r2SCAN gives MoPd8 (space group I4/mmm) an average DOS within approximately ±0.2 eV of the Fermi level of 0.802 states/eV per atom. PET-MAD-S 1.6 (machine-learned potential) predicts that Bi2 Na3 Sb1 Te6 (space group C2/m, #12) has a S-wave velocity of the polycrystalline material of 1.726 km/s and a Θ_D (elastic) of 178.5 K. vdW-DF-cx predicts that CuHf2Sb3 (space group P-4m2) (remark: without LO-TO splitting) has a maximum zone-center phonon frequency (no LO-TO splitting) of 175 1/cm. PBEsol gives Ba4 Ca1 Te5 (space group I4/mmm, #139) (+2.4% biaxial strain in the (110) plane, other dimensions held) a lowest optical-branch frequency at the BZ center (negative for an imaginary mode) of 21.54 1/cm. PBEsol predicts that Al2 B1 La1 Os2 (space group P4/mmm, #123) has a basal-plane ρλ of 26.10 10⁻¹⁶ Ω m², a ρ × λ parallel to the c axis of 26.51 10⁻¹⁶ Ω m², a Voigt-Reuss-Hill Poisson ratio ν_VRH of 0.224, a longitudinal acoustic velocity (polycrystalline average) of 5.592 km/s, a S-wave velocity of the polycrystalline material of 3.336 km/s and a Θ_D (elastic) of 431.5 K. r2SCAN gives In1 K1 S1 (space group P21/m, #11) (+1% biaxial strain in the (001) plane) (remark: without LO-TO splitting) a maximum zone-center phonon frequency (no LO-TO splitting) of 223 1/cm. PBEsol gives Mo1 W1 (space group Cmmm, #65) a volume per atom of 16 Å3/atom. r2SCAN predicts that HfTaW2Si2 (space group Fmm2) has an electrical resistivity at 300 K of 53 μΩ-cm. MS1 predicts that Pd1 Sr1 Te1 (space group F-43m, #216) has a volume per atom of 27 Å3/atom. r²SCAN+SOC predicts that Ag1 Se1 Te1 Y1 (space group R-3m, #166) has a volume per atom of 27 Å3/atom. OFR2 gives Au1 Ni2 Zn3 (space group P4/mmm, #123) an average DOS within approximately ±0.2 eV of the Fermi level of 0.370 states/eV per atom. PBEsol predicts that Bi3 Ga5 In1 P3 (space group P3m1, #156) has a volume per atom of 26 Å3/atom. HSE06+D3 predicts that Cl6 In1 Sb1 (space group P312, #149) (remark: without LO-TO splitting) has a maximum zone-center phonon frequency (no LO-TO splitting) of 267 1/cm. PBEsol gives Al3 As1 Ga3 N5 (space group P3m1, #156) a B_0 of 146 GPa. HSE12s predicts that Au7Sn (space group Fm-3m) has a computed bandgap energy of 0.0 eV. rev-vdW-DF2+U gives Ge1 P4 Pb1 Zn2 (space group I-4, #82) a volume per atom of 22 Å3/atom.